Computed values

Crystal	Symmetry	Case	Theory	Remark	Closest scandium–nitrogen distance, charge state -3 [angstrom]	Sc displacement from the ideal lattice site, charge state -3 [angstrom]
Si2CN4	Aea2	Sc on C's site	HSE06	this charge state isn't settled	1.90	1.61